the Y-Fe-Co compound Y7Fe6Co16 (Fm-3m) was studied in r2SCAN meta-GGA, where its largest local moment equals 2.84 Bohr magnetons, its net magnetization equals 0.95 T, its abs(P(E_F)) equals 53 % and its energy advantage of parallel spin alignment over the best alternative arrangement equals 109 meV per magnetic atom.